monoclinic hafnium oxide, Cr<sub>Hf</sub> defect, charge -2, spin 2, about C1 symmetry, nucleus: O with 2 Hf at 1.99 to 2.07 Å and 1 Cr at 2.00 Å, 2.0 Å from the atom with the most spin; PBEsol on HSE06 geometries (remark: the sign means little, as η is near 1); quadrupolar coupling constant χ of oxygen-17 0.57 MHz
alpha-quartz silica [P3<sub>2</sub>21, No. 154], (F<sub>i</sub>–As<sub>Si</sub>) defect complex, charge +1, spin 1/2, about C1 symmetry, nucleus: O with 1 As at 1.68 Å and 1 Si at 1.68 Å, 2.38 Å from the atom with the most spin; r²SCAN on HSE06 geometries; quadrupolar coupling constant χ of oxygen-17 -9.10 MHz; Voronoi spin population of the atom 0.046 electrons
alpha-alumina, O<sub>i</sub> defect, charge +1, spin 1/2, about C1 symmetry, nucleus: O with 1 O at 1.33 Å and 3 Al at 1.90 to 2.08 Å, 1.33 Å from the atom with the most spin; r²SCAN on HSE06 geometries; quadrupolar coupling constant χ of oxygen-17 -15.0 MHz; Voronoi spin population of the atom 0.171 electrons
monoclinic IGZO [P2/m, No. 10], (N<sub>O</sub>–Li<sub>Zn</sub>) defect complex, Ga and Zn ordered in rows, charge -1, spin 1/2, on the O site with 2 Ga and 2 Zn at a mean 2.03 Å, about Cs symmetry, nucleus: O with 1 Zn at 2.05 Å and 3 In at 2.15 Å, 2.9 Å from the atom with the most spin; r²SCAN on HSE06 geometries; quadrupolar coupling constant χ of oxygen-17 0.83 MHz; Voronoi spin population of the atom 0.020 electrons
anatase TiO2 [I41/amd], Fe on Ti's site, charge +2, spin 2, about Cs symmetry, nucleus: O with 1 Fe at 1.90 Å and 2 Ti at 2.16 to 2.33 Å, 1.9 Å from the atom with the most spin; r²SCAN on HSE06 geometries (remark: a lower, rearranged state exists); quadrupolar coupling constant χ of oxygen-17 -10.7 MHz; Voronoi spin population of the atom 0.814 electrons
wurtzite ZnO [P63mc], N on O's site next to N on O's site, charge -1, spin 1/2, about Cs symmetry, nucleus: O with 4 Zn at 1.97 to 2.00 Å, 3.25 Å from the atom with the most spin, mean of 2 alike; r²SCAN on HSE06 geometries; quadrupolar coupling constant χ of oxygen-17 0.19 MHz; Voronoi spin population of the atom 0.017 electrons
baddeleyite (zirconia), Sb<sub>Zr</sub> defect, charge 0, spin 1/2, about C1 symmetry, nucleus: O with 1 Sb at 2.01 Å and 2 Zr at 2.07 to 2.17 Å, 2.01 Å from the atom with the most spin; r²SCAN on HSE06 geometries (remark: this charge is never the stable one); quadrupolar coupling constant χ of oxygen-17 -3.73 MHz; Voronoi spin population of the atom 0.071 electrons
HfSiO4 [I41/amd], Al on Si's site, charge +1, spin 1, about C2 symmetry, nucleus: O with 1 Si at 1.63 Å and 2 Hf at 2.13 to 2.27 Å, 2.77 Å from the atom with the most spin, mean of 2 alike; r²SCAN on HSE06 geometries (remark: a lower, rearranged state exists); quadrupolar coupling constant χ of oxygen-17 -2.24 MHz; Voronoi spin population of the atom 0.049 electrons